Simulation summary

According to PBEsol, Ag diffusion along the coincidence-site-lattice interface between Ru(0001) and Ti-terminated TiN(111) (16:13 coincidence cell, rotation angle 13.9°, TiN strained by 0.3% and 0.3%) (remark: the same calculation in r2SCAN missed its lab check; an idealized interface) has a vacancy-mediated migration barrier of substitutional Ag on Ru sites along [2-1-10], as an Ag–vacancy pair of 2.52 eV and a vacancy-mediated migration barrier of substitutional Ag on Ru sites along [01-10], as an Ag–vacancy pair of 2.52 eV.